Simulation summary

Within r²SCAN+rVV10, orthorhombic germanium selenide is found to have an energy above the ground-state hull of 29 meV per atom, a cohesive energy Ec of 3.59 eV atom⁻¹ and a ρ of 5.32 g/cm³. Measurements on it find a cohesive energy of 642 kJ/mol (heats of formation) and a density of 5.52 g/cm³ (orthorhombic).